Calculated properties

Within DFT-r2SCAN, CrNa₃Se₆V₂ (C2/m) is found to have an average atomic basin volume of sodium from Bader analysis of 9.3 Å3, an average atomic basin volume of chromium from Bader analysis of 10.8 Å3, an average atomic basin volume of vanadium from Bader analysis of 10.9 Å3 and an average atomic basin volume of selenium from Bader analysis of 31.7 Å3. K₃Se₃Zr (C2/m) was studied in r2SCAN + SOC, where its hole-band spin splitting equals 0.00 meV, its spin-splitting parameter α of the valence band equals 0.00 eV Å, its conduction-band spin splitting equals 0.00 meV and its k-linear conduction-band spin-splitting coefficient equals 0.00 eV Å. The 193Ir Mössbauer spectrum of Hf6IrBi2 (P-62m) was studied in DFT-r2SCAN, where its Ir isomer shift δ (vs. Ir metal) equals 2.47 mm/s. Ge₂La₆PSe₃ (C2/m) was studied in r2SCAN+rVV10, where its average atomic basin volume of lanthanum from Bader analysis equals 23.5 Å3, its average atomic basin volume of germanium from Bader analysis equals 35.9 Å3, its average atomic basin volume of phosphorus from Bader analysis equals 33.3 Å3 and its average atomic basin volume of selenium from Bader analysis equals 34.5 Å3. Hf3ZrPd2 (P4mm) was studied in DFT-r2SCAN, where its shortest Hf–Pd bond length equals 2.86 Å and its shortest Zr–Pd bond length equals 2.93 Å. CaIrSi2 (Cmcm) was studied in DFT-r2SCAN, where its electric field gradient (EFG) Vzz at calcium nuclei equals -3.33 ×10²¹ V/m², its EFG asymmetry parameter η at the Ca site equals 0.75, its absolute value of the nuclear quadrupole coupling constant of calcium equals 3.29 MHz, its highest nuclear quadrupole resonance frequency of calcium equals 0.663 MHz, its electric field gradient (EFG) Vzz at silicon nuclei equals 3.83 ×10²¹ V/m² and its EFG asymmetry parameter η at the Si site equals 0.28. In₆Pd₃Sr₂ (P6̄2m) was studied in DFT-r2SCAN, where its average partial charge on strontium by Bader partitioning equals 1.42 e, its average partial charge on palladium by Bader partitioning equals -1.01 e and its average partial charge on indium by Bader partitioning equals 0.03 e. Within r2SCAN+U, F₆NaRb₂V (R3̄m) is found to have a DOS effective mass md* of the conduction band of 12 m₀, a conduction-band effective DOS at room temperature of 1.1e+21 cm^-3, a spacing of the two lowest conduction bands in the spin channel of the CBM of 2.09 eV, an exchange splitting between the conduction band minima of the two spin channels of 1.24 eV, an effective mass (holes) of 33 m₀ and an effective hole mass for density of states calculations of 17 m₀.